{"formula": "beta-Si3N4", "case": "Sb replacing N, charge +1, spin 1/2, on the N site with 3 Si at a mean 1.74 Å, about Cs symmetry, nucleus: Si with 4 N at 1.68 to 1.96 Å, 2.61 Å from the atom with the most spin", "xc": "DD-PBE0 on HSE06 geometries", "remark": "this charge is never the stable one", "net spin on the atom (in its Voronoi cell) [electrons]": 0.141}
{"formula": "Si", "case": "defect pair of Ge on a lattice site and a Si self-interstitial, charge -1, spin 1/2, about Cs symmetry, nucleus: Si with 4 Si at 2.34 to 2.36 Å, 5.05 Å from the atom with the most spin, mean of 2 alike", "xc": "HSE06", "remark": "probably depends on the cell's size; sensitive to the k-mesh", "net spin on the atom (in its Voronoi cell) [electrons]": 0.009, "net s spin on the atom (in its PAW sphere) [electrons]": 0.004, "net p spin on the atom (in its PAW sphere) [electrons]": 0.001}
{"formula": "monoclinic HfO2", "case": "oxygen divacancy, charge -1, spin 1/2, on the O site with 4 Hf at a mean 2.20 Å and the O site with 4 Hf at a mean 2.20 Å, about Ci symmetry, nucleus: Hf with 7 O at 2.02 to 2.25 Å, 3.91 Å from the atom with the most spin, mean of 2 alike", "xc": "r2SCAN on HSE06 geometries", "net spin on the atom (in its Voronoi cell) [electrons]": 0.001}
{"formula": "4H-SiC", "sg": "P63mc, #186", "case": "defect pair of F replacing C and the C vacancy, 4H polytype, charge 0, spin 1/2, on the quasi-cubic site of C and the quasi-cubic site of C, about C1 symmetry, nucleus: Si with 4 C at 1.85 to 1.90 Å, 2.9 Å from the atom with the most spin", "xc": "DD-PBE0 on HSE06 geometries", "net spin on the atom (in its Voronoi cell) [electrons]": 0.027}
{"formula": "monoclinic InGaZnO4", "sg": "P2/m, #10", "case": "defect pair of the Zn vacancy and H in an interstitial position, Ga and Zn ordered in rows, charge 0, spin 1/2, about C1 symmetry, nucleus: Ga with 4 O at 1.82 to 1.88 Å, 2.69 Å from the atom with the most spin", "xc": "r2SCAN on HSE06 geometries", "remark": "this charge is never the stable one", "net spin on the atom (in its Voronoi cell) [electrons]": -0.005}
{"formula": "alpha-quartz SiO2", "sg": "P3221, #154", "case": "defect pair of Sn replacing Si and F in an interstitial position, charge 0, spin 1/2, about C1 symmetry, nucleus: Si with 4 O at 1.60 to 1.62 Å, 3.81 Å from the atom with the most spin", "xc": "DD-PBE0 on HSE06 geometries", "remark": "HSE06, which gave the structure, may spread the hole too far", "net spin on the atom (in its Voronoi cell) [electrons]": 0.000}